Simulation summary

When a neutral Se vacancy (site 2 of 2) in Na2Al2SSe3 (C2) (48-atom cell) is calculated with GGA-PBEsol, the maximum host-atom displacement Δr_max is 0.848 angstrom. We ran r²SCAN on a neutral Sc vacancy in Sc4MoAl3 (I4/mmm) (32-atom cell) and found that its maximum host-atom displacement Δr_max is 0.463 angstrom. We ran r²SCAN on Baᵢ⁰ in monoclinic Ba2 Ca1 Se4 Sr1 (P2/m) (cell size N_atoms = 32) and found that its maximum host-atom displacement Δr_max is 2.645 angstrom. We ran r²SCAN on a neutral H interstitial in Ca2SnS4 (Pbam) (28-atom cell) and found that its maximum host-atom displacement Δr_max is 0.304 angstrom. We ran r²SCAN on Rbᵢ⁰ in trigonal Ca1 Cl6 Rb1 V1 (P312) (cell size N_atoms = 27) and found that its maximum host-atom displacement Δr_max is 0.322 angstrom. When Kᵢ⁰ in B1 KH (cell size N_atoms = 32) is calculated with r²SCAN, the maximum host-atom displacement Δr_max is 0.576 angstrom. We ran r²SCAN on Seᵢ⁰ in monoclinic Sc2 Se3 (C2/c) (cell size N_atoms = 30) and found that its maximum host-atom displacement Δr_max is 1.153 angstrom. We ran r²SCAN on Teᵢ⁰ in monoclinic Hg6 Mg1 Te7 (Cm) (cell size N_atoms = 42) and found that its maximum host-atom displacement Δr_max is 1.368 angstrom. We ran r²SCAN on Oᵢ⁰ in tetragonal Ba1 Ca1 La2 Rh1 (P4/mmm) (cell size N_atoms = 30) and found that its maximum host-atom displacement Δr_max is 0.274 angstrom. We ran r²SCAN on Yᵢ⁰ in cubic O1 Y3 Zr1 (Pm3̄m) (cell size N_atoms = 40) and found that its maximum host-atom displacement Δr_max is 1.886 angstrom. When Laᵢ⁰ in tetragonal Ag1 La4 Mg3 (P4/mmm) (cell size N_atoms = 32) is calculated with GGA-PBEsol, the maximum host-atom displacement Δr_max is 1.396 angstrom. We ran r²SCAN on Va(Al)⁰ (site 2 of 3) in orthorhombic Al3 Pt1 Y4 (Pmm2) (cell size N_atoms = 32) and found that its maximum host-atom displacement Δr_max is 0.194 angstrom.